compound  case  method  remark  ¹⁷O quadrupole coupling constant (C_Q) [MHz]
amorphous In-Ga-Zn oxide (In:Ga:Zn = 1:4:1)  O atom (bonded to 3 Ga and 1 Zn; to 2 Ga and 1 Zn without the defect; 2.47 Å from the defect) at interstitial H (charge -1; as H on metal; nearest metals Ga at 1.7 Å, Zn at 1.9 Å, Zn at 2.6 Å, Ga at 3.1 Å and Ga at 3.3 Å)  HSE06 on r2SCAN geometries  such values missed their lab check; a learned potential made the glass; usually not the lowest form at this charge  3.28